DFT results

GeSi2C2Sn (11-20) [P3m1], d_slab = 5.2 Å | PBE (remark: doubtful: it includes the strain energy of another functional's geometry) | surface formation energy: 0.95 J/m^2
CoPdSi2 (100) [P21], d_slab = 4.6 Å | PBE | WF: 4.71 eV
ScCu2N2Cl [P-6m2], neutral Cl_N defect, supercell of 24 atoms | PBEsol | density of states within about 0.4 eV of the Fermi energy: 0.678 states/eV per atom
GaAlAsP [Cm] | r2SCAN+D3(BJ) | mean atomic volume: 21.3 A^3/atom